Calculated properties

AlTi<sub>2</sub>N (P6<sub>3</sub>/mmc, no. 194), +0.5% biaxial strain parallel to (0001) | HSE06 | lowest zone-center optical phonon frequency (negative if imaginary) 110.4 cm⁻¹
BN (F-43m), +3.6% uniaxial strain along [001] | non-SCC DFTB (tight binding) | lowest zone-center optical phonon frequency (negative if imaginary) 774.1 cm⁻¹
B8 AlAs, -1.2% biaxial strain parallel to (0001) | r²SCAN | lowest zone-center optical phonon frequency (negative if imaginary) 164.8 cm⁻¹
Pb5Hg2S6Se (Imm2) | PET-OMat-S (machine-learned potential) | lowest zone-center optical phonon frequency (negative if imaginary) -29.42 cm⁻¹
GdAsO4 (I41/amd) | SevenNet-l3i5 (machine-learned potential) | lowest zone-center optical phonon frequency (negative if imaginary) 95.04 cm⁻¹
La3O4Cl (P4/mmm) | r²SCAN | lowest zone-center optical phonon frequency (negative if imaginary) -27.53 cm⁻¹ | ε<sub>∞</sub> (isotropic average) 3.932 | static refractive index n(0) averaged over directions 1.983 | extraordinary minus ordinary refractive index -0.169
CuPdTi<sub>2</sub> (P4/mmm, no. 123) | MACE-MPA-0 (machine-learned potential) (remark: doubtful: it relaxed to a cell whose proportions differ from the given one's by over 8%) | lowest zone-center optical phonon frequency (negative if imaginary) 118.2 cm⁻¹
Mg2HgZn2Se5 (R3m) | PET-OMat-S+D3(BJ) (machine-learned potential) | lowest zone-center optical phonon frequency (negative if imaginary) 19.52 cm⁻¹